Within GGA-PBEsol, a single W adatom at an A step (with a square microfacet) of Rh(111) (remark: the adatom is metastable, as it's lower once it enters or rearranges the surface) is found to have a step attachment energy at the ascending step edge, relative to the terrace (negative if bound to the step) of -1.377 eV. Within RPBE, an isolated Zn adatom at the A step of stepped Al(111) (square microfacet) is found to have a step attachment energy at the ascending step edge, relative to the terrace (negative if bound to the step) of -0.507 eV.